With PBEsol, we obtain for monoclinic BeCu₂SiS₃Se (Cm) (remark: doubtful) a static dielectric constant of 9.8.

With PBEsol, we obtain for orthorhombic Sn₂ZnMgO₆ (Imm2) (remark: doubtful) a static dielectric constant of 8.8.

With N12, we obtain for In2AlP2As (P3m1) (remark: doubtful) a static dielectric constant of 12.2.

Calculations on monoclinic ZrAgPO₅ (C2/c) with r²SCAN yield a static dielectric constant of 20.4.

Calculations on hexagonal Ba₃BPO₃ (P6₃/mmc) with r2SCAN+D3(BJ) yield a static dielectric constant of 14.3.

Calculations on Cd2MgSeTe2 (Imm2) with PBEsol (remark: doubtful) yield a static dielectric constant of 10.2.

With PBEsol, we obtain for orthorhombic ordered BaSe₀.₂₅Te₀.₇₅ (Cmmm) (-1.6% biaxial strain in the (001) plane) a static dielectric constant of 13.3.

Calculations on SnGe4O9 (C2) with r²SCAN yield a static dielectric constant of 19.4.

Calculations on AlHfTaO6 (P42nm) with r²SCAN yield a static dielectric constant of 25.3.

Calculations on monoclinic ZnBr₃ (C2) with r²SCAN yield a static dielectric constant of 6.2.

With r²SCAN, we obtain for monoclinic ZnSn₂PbS₄ (Cm) (-1.5% biaxial strain in the (100) plane) a static dielectric constant of 22.5.

Calculations on monoclinic K₂HOCl (P2₁/m) (+2% uniaxial strain along [001]) with PBEsol yield a static dielectric constant of 7.0.

With PBEsol, we obtain for monoclinic VAgF₆ (C2/m) (-1% uniaxial strain along [010]) (remark: doubtful) a static dielectric constant of 8.0.

Calculations on LuSeF (Cmcm) with r²SCAN yield a static dielectric constant of 12.3.

With PBEsol, we obtain for rhombohedral YLi₂O₆I (R3̄) (at 4 GPa) a static dielectric constant of 13.3.

Calculations on trigonal InSc₄YN₆ (P3m1) with PBEsol (remark: doubtful) yield a static dielectric constant of 53.9.

Calculations on orthorhombic Sr₂BaS₃ (Immm) with PBEsol yield a static dielectric constant of 13.0.

With PBEsol, we obtain for orthorhombic Pt₂ZnBaO₆ (Amm2) (remark: doubtful) a static dielectric constant of 15.0.

Calculations on trigonal ZrLiRbF₆ (P312) (on the lattice of CsLiZrF6) with PBEsol yield a static dielectric constant of 7.8.

Calculations on pyrite-type GeN₂ (Pa3̄) (+1% biaxial strain in the (001) plane) with r2SCAN+D3(BJ) yield a static dielectric constant of 15.0.

With r²SCAN, we obtain for rock-salt CaO (Fm-3m) (+5.4% shear strain between [110] and [001]) a static dielectric constant of 14.2. When unstrained CaO (Fm-3m) is measured, the static permittivity is 11.8 (ceramic, at 1 MHz).

With r²SCAN, we obtain for orthorhombic GeSe₂ (Fdd2) a static dielectric constant of 9.2.

Calculations on RbAgC2 (P4/mmm) with r²SCAN yield a static dielectric constant of 5.6.

With PBEsol, we obtain for monoclinic V₂MgS₆ (C2/m) (remark: doubtful) a static dielectric constant of 18.4.

With r2SCAN+D3(BJ)-ATM, we obtain for rhombohedral ScKSe₂ (R3̄m) (on the lattice of KScS2) a static dielectric constant of 11.5.

Calculations on triclinic Al₄SrBaO₈ (P1) with PBEsol yield a static dielectric constant of 12.0.

Calculations on KHI2 (I4/mcm) (-1.5% biaxial strain in the (001) plane) with r²SCAN yield a static dielectric constant of 9.2.

Calculations on triclinic PbB₂ZrS₃O₃ (P1) with r²SCAN yield a static dielectric constant of 17.3.

Calculations on monoclinic Zn₂Mg₂Se₃S (Pc) with r²SCAN yield a static dielectric constant of 7.9.

Calculations on Mg5ZnS2Se2Te2 (P1) with r²SCAN yield a static dielectric constant of 7.5.

With r²SCAN, we obtain for orthorhombic ordered Cd₀.₂₅Zn₀.₇₅S (Amm2) (+0.8% biaxial strain in the (001) plane) a static dielectric constant of 8.9.

Calculations on tetragonal ordered LiCl₀.₅I₀.₅ (I4̄2d) with r²SCAN yield a static dielectric constant of 5.0.